Computed values

hybrid DFT (HSE06) predicts that TaAg2In [P2/m] (remark: without LO-TO splitting) has a highest zone-center phonon of 175 cm⁻¹.

DFT (PBEsol) predicts that ordered Hg0.6Zn0.4S [Imm2] (remark: without LO-TO splitting) has a highest zone-center phonon of 312 cm⁻¹.